r2SCAN + Kubo-Greenwood on PBEsol geometries gives randomly placed Zn atoms on Ta sites in Ta (Im-3m) (3.0 per 100 lattice sites, atoms at rest, averaged over directions) a residual resistivity of 15.3 μΩ cm and a residual resistivity per defect concentration of 5.1 μΩ cm per % of sites.

r2SCAN + Kubo-Greenwood on PBEsol geometries gives Ga randomly substituted for Al in cubic RuAl (ruthenium aluminide) (Pm-3m, no. 221) (25.0 per 100 lattice sites, or 50% of the Al sites, atoms at rest, averaged over directions) a residual resistivity of 4.5 μΩ cm and a residual resistivity per defect concentration of 0.18 μΩ cm per % of sites.